First-principles data

According to rVV10, monoclinic Nb₄S₇Se (No. 8) has a DOS near E_F (about ±0.4 eV) of 0.708 states/eV per atom, a VRH shear modulus G of 19.93 GPa, a Young's modulus E in the Hill approximation of 52.87 GPa and a Poisson's ratio (Hill) of 0.326.
At the vdW-DF-cx level, monoclinic La₂YLuPSbBi₂ (No. 6) shows a DOS near E_F (about ±0.4 eV) of 0.213 states/eV per atom.
At the M11-L level, monoclinic TiMoS₄ (No. 6) shows a DOS near E_F (about ±0.4 eV) of 0.561 states/eV per atom.
At the r2SCAN+SOC level, monoclinic V₂MoTe₆ (No. 12) shows a DOS near E_F (about ±0.4 eV) of 0.466 states/eV per atom.
According to GGA-PBEsol, Ca4Ag3AuSb4 (Imm2) has a DOS near E_F (about ±0.4 eV) of 0.114 states/eV per atom.
At the r2SCAN+rVV10 level, trigonal Hf₃TiSe₅Te₃ (No. 156) (under an applied pressure of 8 GPa) shows a DOS near E_F (about ±0.4 eV) of 0.276 states/eV per atom.
According to PBEsol+SOC, orthorhombic VZn₃ (No. 69) has a DOS near E_F (about ±0.4 eV) of 0.723 states/eV per atom, a largest atomic spin magnetic moment of 1.990 Bohr magnetons and a maximum on-site orbital magnetic moment (absolute value) of 0.046 Bohr magnetons.
According to GGA-PBEsol, monoclinic Ta₁₀MoW (No. 12) ((001) plane strained biaxially by -1.5%) has a DOS near E_F (about ±0.4 eV) of 1.079 states/eV per atom, an E(ε) − E(0) of 7.317 meV atom⁻¹ and an average in-plane normal stress (+ tensile, − compressive) of -4.804 GPa.